crystal  case  method  γ_surf [J/m²]  experimental value
(100)-oriented rutile TiO₂ surface  slab thickness = 9.3 Å  MACE-MPA-0+D3(BJ) (machine-learned potential)  1.0  TiO2 (rutile, P42/mnm): mean surface energy = 2.2 J/m² (surface enthalpy)